DFT-r2SCAN gives sulfur-site chlorine (3-fold site) in Ti$_{4}$MgS$_{8}$ in R$\bar{3}$m (1 out of 32) an average DOS within approximately ±0.4 eV of the Fermi level of 0.501 states/eV per atom.
DFT-PBEsol predicts that a neutral platinum-on-iridium antisite defect in PtIrSr$_{6}$ in P$\bar{3}$1c (32-site supercell) has an average DOS within approximately ±0.4 eV of the Fermi level of 0.604 states/eV per atom.